First-principles data

compound, symmetry, system, functional, remark, result
gaseous AlH(OiPr), -, name: hydrido(isopropoxo)aluminium, ωB97M-V without VV10//ωB97X-D3(BJ), -, dipole moment 1.32 D
ε-NiIn, P6/mmm, "averaged over orientations, single crystal with fully diffuse surfaces", r2SCAN + a Boltzmann size-effect model, not checked against measurements; its bulk resistivity comes from a calculation that missed its lab check, square-wire resistivity at 295 K and 5 nm linewidth 73.3 uOhm cm; square-wire resistivity at 295 K and 10 nm linewidth 45.5 uOhm cm; square-wire resistivity at 295 K and 20 nm linewidth 31.1 uOhm cm; square-wire resistivity at 295 K and 50 nm linewidth 22.1 uOhm cm
amorphous In-Zn oxide (In:Zn = 1:1), -, "In atom (bonded to 5 O; 2.18 Å from the defect) at an O vacancy (charge +2; the missing O was bonded to 3 In and 1 Zn; nearest metals Zn at 2.1 Å, In at 2.2 Å, In at 2.5 Å, In at 2.7 Å and Zn at 3.4 Å)", r2SCAN meta-GGA, "such values missed their lab check, which had only other elements; a learned potential made the glass", C_Q(¹¹⁵In) 305 MHz; quadrupolar asymmetry parameter ηQ 0.26
clean Ir(111) single-crystal surface, -, "ordered monolayer of the carboxylic acid C19H38O2 (R-COOH → RCOO* + ½ H2, R = octadecyl), 4.49 molecules per square nanometre, with 2 in the computational cell", optB88-vdW on rev-vdW-DF2 geometries, not checked against measurements; a thicker slab probably binds a little more strongly, energy change per molecule on reaction of the gas with the uncoated surface (negative if energy is released) -2.99 eV
reaction Rh(C2H4)(acac)* → Rh(acac)* + C2H4* on Rh(211), -, acac: acetylacetonate, rev-vdW-DF2, this method puts whole depositions too far uphill, "energy change of the surface reaction, each species adsorbed on its own -0.40 eV"
"m-ZrO2 (100) slab in vacuum (P21/c, 6 cation layers)", -, "clean surface, 2×1 supercell", HSE06 on r2SCAN+rVV10 geometries, not checked against measurements, E_surf (mean of both faces) 1.62 J m-2; E − E(bulk monoclinic P21/c) 467.9 meV per cation; absolute electrostatic potential energy difference between the vacuum regions on either side of the slab 0.00 eV
loss of the CH3CH(CH2)CH3 ligand from Al(CH3CH(CH2)CH3)Br2* to form AlBr2* and CH3CH(CH2)CH3* on the Al-terminated (110) surface of Al3Ti, -, -, RPBE//rev-vdW-DF2, this method puts whole depositions too far uphill, "energy change of the surface reaction, each species adsorbed on its own 0.09 eV"
bare Ru(0001), -, "N atom (bonded to 2 C and Si) of intact adsorbed SiH3(NiPr2), coverage 0.99 per nm²", PBEsol ΔSCF on r2SCAN+rVV10 geometries, "its lab check passed, but had no case like this; at best metastable, as a reacted form is lower", N 1s XPS peak position on a Fermi-referenced binding-energy scale calibrated with one measured line 398.26 eV
reactant complex of the gas-phase abstraction Ru(C2H5)Cp(CO)2 + H → Ru(C2H4)Cp(CO)2 + H2, -, 2S+1 = 2, ωB97X-D3(BJ), -, ΔS with respect to the free reactants at 298 K and 1 bar -65.6 J/(mol K); total Hirshfeld charge of the reactant 1 fragment -0.02 e; summed atomic spin populations Σρ_spin of the reactant 1 fragment 0.03
beta-gallium sesquioxide, "C2/m, #12", "Ga-site As (As_Ga), octahedral Ga position, defect charge +2, N_defect = 1 x 10^20 cm^-3, carrier scattering of phonons omitted", PBEsol (partly with r2SCAN force constants) + T-matrix and Boltzmann transport, the same calculation in r2SCAN missed its lab check on dopants that give free carriers; the defect's scattering is probably a little low, mean phonon-defect scattering rate at 1.5 THz (force-constant perturbation only) 0.82 ns⁻¹; mean phonon-defect scattering rate at 2 THz (force-constant perturbation only) 4.9 ns⁻¹; mean phonon-defect scattering rate at 3 THz (force-constant perturbation only) 18 ns⁻¹; mean phonon-defect scattering rate at 4 THz (force-constant perturbation only) 45 ns⁻¹; mean phonon-defect scattering rate at 6 THz (force-constant perturbation only) 63 ns⁻¹
the gas-phase reaction Mg(NEt2)2 → MgH(NEt2) + EtN=CHMe, -, -, r2SCAN-D4//PBE0-D3(BJ), not checked against measurements, reaction enthalpy at 298 K 133.3 kJ mol⁻¹
tetragonal (P42/nmc) ZrO2 with La on 6.25% of the cation sites and Nb on 6.25% of the cation sites, -, "clamped to the polar phase's (001) plane at -2% biaxial strain, in its own lowest orientation, one quasi-random Zr28La2Nb2O64 cell", HSE06 on r2SCAN+rVV10 geometries, not checked against measurements, calculated electronic band gap (counting any defect levels) 4.80 eV
clean RuAl(110), -, "C atom (bonded to H and 2 C, and to Ru of the surface; one of 4 alike) of intact adsorbed benzotriazole, surface coverage 1.00 nm⁻²", RPBE ΔSCF on r2SCAN+rVV10 geometries, "its lab check passed, but had no case like this", C 1s XPS peak position on a Fermi-referenced binding-energy scale calibrated with one measured line 284.42 eV
the gas-phase oxygen transfer WOF4 + CO → WF4 + CO2, -, -, transition-state theory with Eckart tunneling on CCSD(T)//ωB97X-D3(BJ), "the same calculation in ωB97M-V missed its lab check on rates; part of the path wasn't followed, so the barrier may be higher; a far lower saddle may exist; its basis overbinds saddles with such heavy atoms, so the barrier is probably too low", "log10 k at 100 °C (high-pressure limit, k in cm³ molecule⁻¹ s⁻¹) -39.9; log10 k at 200 °C (high-pressure limit, k in cm³ molecule⁻¹ s⁻¹) -34.4; log10 k at 300 °C (high-pressure limit, k in cm³ molecule⁻¹ s⁻¹) -30.7; log10 k at 400 °C (high-pressure limit, k in cm³ molecule⁻¹ s⁻¹) -28.1"
co-substituted antipolar Pbca-Hf0.5Zr0.5O2 with V at a cation fraction of 12.5% and N at an anion fraction of 6.25%, -, "zero pressure, one Hf14Zr14V4O60N4 SQS", r2SCAN+rVV10, -, volume per cation site 32.59 Å³
single missing O atom in a stack of amorphous SiO2 between two TiN(001) electrodes with 1.7 further O atoms per nm², -, "distance to the outermost electrode plane 1.9 Å, interface 2, neighbours: 1 Si, 1 Ti, sheet density 8.6×10¹³ cm⁻²", LAK, one site in one model, Bader electron transfer from the defect to the electrode 0.14